DFT results

La-Hf-Ga compound LaHf2Ga2 (I4/mmm, No. 139)
functional: WC
average DOS within approximately ±0.2 eV of the Fermi level: 1.181 states/eV per atom

Y2LaNi (P4mm)
functional: HISS
average DOS within approximately ±0.2 eV of the Fermi level: 1.098 states/eV per atom
avg. Fermi velocity vF: 3.162 10⁵ m/s

platinum aluminum phosphide (Pt5AlP) (P4/mmm, No. 123)
functional: rSCAN
average DOS within approximately ±0.2 eV of the Fermi level: 0.136 states/eV per atom

Al4NP2Bi (P-4m2, No. 115)
functional: HSE06 hybrid DFT
average DOS within approximately ±0.2 eV of the Fermi level: 0.033 states/eV per atom
G_VRH: 44.46 GPa
E_VRH: 114.5 GPa
elastic modulus C11: 162.9 GPa
elastic modulus C12: 58.67 GPa
elastic modulus C13: 65.89 GPa

ScAgCuIn (F-43m)
functional: HISS
atomic volume: 18 Å3/atom

orthorhombic BaSi2 (Pnma), -1.6% biaxial strain in the (010) plane
functional: GW (G₀W₀@r2SCAN)
theoretical band gap Eg: 1.4 eV
experimental value: unstrained BaSi2 (orthorhombic BaSi2 type, Pnma): band gap 1.3 eV (300 K, indirect)

beta-trigermanium tetranitride
functional: PET-OMat-S (machine-learned potential)
atomic volume: 13 Å3/atom

Ta-Hf-W compound Ta2HfW5 (P-4m2, No. 115)
functional: DFT (PBEsol)
average DOS within approximately ±0.2 eV of the Fermi level: 0.697 states/eV per atom
G_VRH: 97.15 GPa
E_VRH: 258.7 GPa
elastic modulus C11: 386.8 GPa
elastic modulus C12: 202.5 GPa
elastic modulus C13: 187.0 GPa

V-Ru compound V3Ru (Immm, No. 71), on the lattice of Nb3Ru
functional: DFT-LDA
average DOS within approximately ±0.2 eV of the Fermi level: 0.926 states/eV per atom
avg. Fermi velocity vF: 3.118 10⁵ m/s

yttrium scandium indium nitride (Y3Sc2InN6) (P2/m, No. 10)
functional: DFT (PBEsol)
formation energy from the elements: -1.5 eV per atom

La2CrMoO8 (C2), +3% uniaxial strain along [001]
functional: TM
magnetic moment per atom: 0.2 μB/atom

titanium platinum nitride (Ti2PtN) (R-3m, No. 166)
functional: PET-OMat-S (machine-learned potential)
atomic volume: 13 Å3/atom

vanadium tantalum phosphide (VTaP2) (Pmc21, No. 26)
functional: r2SCAN+SOC
atomic volume: 15 Å3/atom

pseudowollastonite-type strontium metasilicate
functional: DFT (PBEsol)
theoretical band gap Eg: 4.7 eV

TiCu4Al3 (I4/mmm)
functional: r2SCAN meta-GGA
formation energy from the elements: -0.2 eV per atom

HgGaAlTeSe3 (P1, No. 1)
functional: DFT (PBEsol)
atomic volume: 27 Å3/atom